formula, symmetry, case, functional, remark, result
interstitial O2 molecule in 1:2:1 amorphous In-Ga-Zn oxide (ratio In:Ga:Zn), -, averaged over sites bordering voids, DD-PBE0, "a learned potential made the glass; not checked against measurements, and a related check on crystals missed", (0/2-) charge transition level below the CBM 1.12 eV; (0/-) charge transition level below the CBM 1.27 eV; (-/2-) charge transition level below the CBM 0.96 eV
α-silicon nitride, -, "Gd incorporated on the Si sublattice, 6c Wyckoff site, 4-fold coordinated by nitrogen at 1.74 Å on average, optimal growth conditions for incorporation, gadolinium and silicon chemical potentials of -3.14 and -1.6 eV relative to the pure elements", r²SCAN with HSE06 band edges, not converged with the cell's size; the guest's 4f shell is frozen; not checked against measurements, "E_f(q = +1, EF = E_VBM) 3.03 eV; E_f(q = -1, EF = E_VBM) 6.65 eV; E_form (EF at midgap) 3.58 eV"
InGaZnO4 in the amorphous state, -, "O atom (bonded to 2 In and 2 Zn; 2.66 Å from the defect) at interstitial H (charge +1; as a hydroxyl; nearest metals Ga at 2.5 Å, Zn at 2.5 Å, Zn at 2.5 Å, Zn at 2.6 Å and Ga at 3.0 Å)", HSE06 on r²SCAN geometries, "such values missed their lab check; a learned potential made the glass; the sign means little, as η is near 1", ¹⁷O QCC (C_Q) -3.38 MHz
hydroxylated (0001) surface of α-Al2O3 at a bridging OH coverage of 15.3 nm⁻², -, "band of the O-H stretch of hydrogen-bonded OH bonded to two Al (2 modes per cell) at the reacting site before the step O-H* + HfCl4 → O-HfCl3* + HCl, cell covering 1.4 square nanometres", r²SCAN+rVV10, -, average length of the stretching bonds 0.973 Å; Cartesian interatomic force constant along the bond 43.7 eV/Å²; H-bond length d(H···O) 2.08 Å
tetragonal lead titanate, #99, Cu incorporated on the Pb sublattice, HSE06, -, "shortest Cu–O separation, defect charge +1 1.81 Å; Cu displacement from the ideal lattice site, charge state +1 1.37 Å; shortest Cu–O separation, defect charge 0 1.92 Å; Cu displacement from the ideal lattice site, charge state 0 1.26 Å; shortest Cu–O separation, defect charge -1 2.12 Å; Cu displacement from the ideal lattice site, charge state -1 0.87 Å"
zinc-blende aluminum phosphide, #216, "Ge incorporated on the Al sublattice, Δμi = 0 for all elements, relative to the elemental phases", HSE06, a lower state may be missing; not checked against measurements, "E_form (EF at midgap) 1.33 eV; q minimizing the formation energy E_f(q) at EF = Eg/2 above the VBM 1 e; E_f(q = +1, EF = E_VBM) 0.19 eV"
hydroxylated α-cristobalite SiO2(101) with 4.9 single silanols per nm², -, "reaction O-WF5* + NH3 → O-WF4(NH2)* + HF (co-reactant's ligand exchange; following O-H* + WF6 → O-WF5* + HF; the grafted W is bonded to one O of the surface), cell cross-section 1.63 nm² parallel to the surface", r²SCAN+rVV10, this method missed its lab check on barriers; a higher saddle may lie on the way; a lower path may exist, "surface reaction barrier from the adsorbed reactant, E_act 1.15 eV; ΔETS with reactants at infinite separation as reference 0.30 eV; reverse barrier from an intermediate 0.52 eV"
Al(CH3)Cl2 adspecies on the Al termination of RuAl(100), -, -, detailed balance with unit sticking on r²SCAN+rVV10//rev-vdW-DF2, the same calculation in rev-vdW-DF2 missed its lab check on binding energies, log10 of the desorption rate constant in s⁻¹ at 200 °C -6.1; log10 of the desorption rate constant in s⁻¹ at 300 °C -2.0; log10 of the desorption rate constant in s⁻¹ at 400 °C 0.9